Simulation summary

| crystal | case | functional | clamped-ion contribution to the piezoelectric constant e33 [C/m2] | e33^int [C/m2] | C33 (clamped-ion) [GPa] |
|---|---|---|---|---|---|
| Al,Mo-codoped polar orthorhombic Hf₀.₅Zr₀.₅O₂ (Pca2₁) with 12.5% Al and 6.25% Mo on the cation sites | stress-free, one quasi-random Hf13Zr13Al4Mo2O64 cell, single domain, axis 1 the long one and 3 along the polarization as counted from fluorite | r²SCAN+rVV10 | 0.49 | -2.54 | 451 |
| polar Pca2₁ ZrO₂ with cation-site La and anion-site Cl fractions of 6.25% and 3.12% respectively | stress-free, one quasi-random Zr30La2O62Cl2 cell, single domain, axis 1 the long one and 3 along the polarization as counted from fluorite | r²SCAN+rVV10 | 0.59 | -2.47 | 394 |
| wurtzite ZnO with Cd on 8.33% of the cation sites | (0001) film at +1% biaxial strain, one quasi-random Zn44Cd4O48 cell, single domain | r²SCAN+rVV10 | -0.65 | 2.16 | 286 |
| tin-doped Hf₀.₅Zr₀.₅O₂ in the polar Pca2_1 phase, Sn on 6.25% of cation sites | (111) film at -2% biaxial strain, one quasi-random Hf15Zr15Sn2O64 cell, single domain, axis 1 the long one and 3 along the polarization as counted from fluorite | r²SCAN+rVV10 | 0.63 | -2.66 | 458 |